| Crystal | Space group | System | Theory | Remark | Result |
|---|---|---|---|---|---|
| diplatinum silicide | I4/mmm | O-vacancy pair (O(i)–V(Si)), in a hole beside the vacant site | RPBE | not checked against measurements | formation energy above that of the most favorable O site, at the Pt-rich extreme where the formation energy of a native defect falls to zero 0.00 eV; formation energy above that of the most favorable O site, at the Si-rich extreme where the formation energy of a native defect falls to zero 4.10 eV; relative formation energy of O (most stable site = 0) at chemical potentials midway between the two limits 2.02 eV |
| Al3Ni2 | P-3m1 | O interstitial (O(i)), with one nickel atom dislodged from its original site | DFT-PBEsol | not checked against measurements; a lower pair with a displaced host atom isn't counted | formation energy above that of the most favorable O site, at the Ni-rich extreme where the formation energy of a native defect falls to zero 0.00 eV; formation energy above that of the most favorable O site, at the Al-rich extreme where the formation energy of a native defect falls to zero 0.65 eV; relative formation energy of O (most stable site = 0) at chemical potentials midway between the two limits 0.19 eV |
| Ta2Si | I4/mcm | interstitial O next to a vacancy of Ta | DFT-r2SCAN | not checked against measurements | formation energy above that of the most favorable O site, at the Ta-rich extreme where the formation energy of a native defect falls to zero 3.92 eV; formation energy above that of the most favorable O site, at the Si-rich extreme where the formation energy of a native defect falls to zero 0.97 eV; relative formation energy of O (most stable site = 0) at chemical potentials midway between the two limits 2.03 eV |
| ruthenium monosilicide | Pm-3m | O-vacancy pair (O(i)–V(Si)) | DFT-PBEsol | not checked against measurements | formation energy above that of the most favorable O site, at the Ru-rich extreme where the formation energy of a native defect falls to zero 0.17 eV; formation energy above that of the most favorable O site, at the Si-rich extreme where the formation energy of a native defect falls to zero 3.28 eV; relative formation energy of O (most stable site = 0) at chemical potentials midway between the two limits 1.73 eV |
| dinickel silicide | Pnma | O-vacancy pair (O(i)–V(Si)) | DFT-r2SCAN | not checked against measurements | formation energy above that of the most favorable O site, at the Ni-rich extreme where the formation energy of a native defect falls to zero 0.00 eV; formation energy above that of the most favorable O site, at the Si-rich extreme where the formation energy of a native defect falls to zero 2.95 eV; relative formation energy of O (most stable site = 0) at chemical potentials midway between the two limits 1.27 eV |
| Al3Lu | Pm-3m | interstitial O next to a vacancy of Al, in a hole beside the vacant site | DFT-PBEsol | not checked against measurements | formation energy above that of the most favorable O site, at the Al-rich extreme where the formation energy of a native defect falls to zero 1.56 eV; formation energy above that of the most favorable O site, at the Lu-rich extreme where the formation energy of a native defect falls to zero 0.53 eV; relative formation energy of O (most stable site = 0) at chemical potentials midway between the two limits 0.99 eV |
| Al2Y | Fd-3m | interstitial O next to a vacancy of Al | DFT-PBEsol | not checked against measurements | formation energy above that of the most favorable O site, at the Al-rich extreme where the formation energy of a native defect falls to zero 2.00 eV; formation energy above that of the most favorable O site, at the Y-rich extreme where the formation energy of a native defect falls to zero 0.80 eV; relative formation energy of O (most stable site = 0) at chemical potentials midway between the two limits 1.40 eV |